First-principles data

NaLiTe6 [P3m1], (10-13) surface
functional: r2SCAN+rVV10
surface energy: 0.34 J/m²

SnFeCuLiS<sub>4</sub>(1 0 0) [I-4]
functional: r2SCAN
surface energy: 0.71 J/m²

Be<sub>2</sub>Ti<sub>2</sub>C<sub>3</sub>(0001) [R-3m]
functional: r2SCAN
surface energy: 1.72 J/m²

BiLaTe<sub>3</sub>(0001) [R3m]
functional: r2SCAN+rVV10
surface energy: 0.16 J/m²

delafossite CuRhO2 [R-3m], (11-23) surface
functional: r2SCAN+rVV10
surface energy: 1.84 J/m²

X2-Y<sub>2</sub>SiO<sub>5</sub>(2 0 -1) [C2/c]
functional: r2SCAN
surface energy: 1.10 J/m²

SnPrKSe<sub>3</sub>(01-12) [P3m1]
functional: r2SCAN+rVV10
surface energy: 0.43 J/m²

SnSrTeO<sub>6</sub>(0001) [P312]
functional: r2SCAN
remark: may be polar
surface energy: 2.09 J/m²

SnGa<sub>5</sub>KP<sub>6</sub>(0001) [R3m]
functional: r2SCAN
remark: may be polar
surface energy: 0.61 J/m²

Cd<sub>2</sub>Au<sub>2</sub>Cs(1 0 4) [I4/mmm]
functional: r2SCAN+rVV10
surface energy: 0.57 J/m²

Sn<sub>7</sub>BaS<sub>8</sub>(01-12) [R3]
functional: r2SCAN+rVV10
surface energy: 0.40 J/m²

α-NbO<sub>2</sub>(1 1 0) [I4<sub>1</sub>/a]
functional: r2SCAN
surface energy: 1.23 J/m²

Cs<sub>2</sub>Te<sub>2</sub>S(1 0 1) [P2<sub>1</sub>]
functional: r2SCAN+rVV10
surface energy: 0.30 J/m²

Ga<sub>3</sub>Lu(20-21) [P6<sub>3</sub>/mmc]
functional: r2SCAN
surface energy: 1.02 J/m²

ReHfK<sub>2</sub>O<sub>6</sub>(10-12) [P-6m2]
functional: r2SCAN+rVV10
remark: may be polar
surface energy: 0.89 J/m²

Al<sub>3</sub>Zr<sub>3</sub>N(3 1 1) [Fd-3m]
functional: r2SCAN
surface energy: 1.87 J/m²

NbP<sub>2</sub>(0 0 1) [C2/m]
functional: r2SCAN
surface energy: 1.73 J/m²

Zn<sub>3</sub>TeO<sub>6</sub>(11-20) [R-3]
functional: r2SCAN
surface energy: 0.84 J/m²

Zn<sub>2</sub>YPr<sub>2</sub>Ca(0 0 1) [P4/mmm]
functional: r2SCAN
surface energy: 0.60 J/m²

PtNiCo(0 1 0) [Ama2]
functional: r2SCAN
surface energy: 1.89 J/m²

pyrite PtN<sub>2</sub>(1 0 0)
functional: r2SCAN
surface energy: 2.39 J/m²

Zn<sub>2</sub>Cu<sub>4</sub>Sr(0 1 1) [Pnma]
functional: r2SCAN
surface energy: 0.87 J/m²

Al<sub>2</sub>MgS<sub>4</sub>(1 2 1) [I-4]
functional: r2SCAN
remark: may be polar
surface energy: 0.77 J/m²

LuB12 [Fm-3m], (211) surface
functional: r2SCAN
surface energy: 3.03 J/m²

RbAlTe2 [I4/mcm], (110) surface
functional: r2SCAN+rVV10
surface energy: 0.28 J/m²

KHTe [Pbca], (100) surface
functional: r2SCAN+rVV10
surface energy: 0.17 J/m²

α-As<sub>2</sub>Te<sub>3</sub>(4 0 -1)
functional: r2SCAN+rVV10
surface energy: 0.28 J/m²

InSc<sub>2</sub>S<sub>4</sub>(0 0 1) [C2/m]
functional: r2SCAN
surface energy: 0.35 J/m²

Al<sub>3</sub>Tl<sub>4</sub>Ge<sub>3</sub>O<sub>12</sub>F(2 2 1) [P-43n]
functional: r2SCAN
remark: perhaps lowered by a distortion
surface energy: 0.98 J/m²

Zr<sub>3</sub>B<sub>3</sub>N(0001) [R-3m]
functional: r2SCAN
surface energy: 2.32 J/m²

AlCu<sub>4</sub>S<sub>5</sub>(1 1 0) [I-4]
functional: r2SCAN
surface energy: 0.61 J/m²

Hf<sub>2</sub>GaSbO<sub>8</sub>(1 1 0) [Immm]
functional: r2SCAN
surface energy: 1.42 J/m²